Within rev-vdW-DF2, a 5-layer stack of BN in Ab Ba Ac Ba Ab stacking (stacking order: bottom → top, anions: uppercase) (remark: not checked against measurements; this method probably binds layers somewhat too strongly) is found to have an interlayer binding energy (per interface) of 21.26 meV/Å².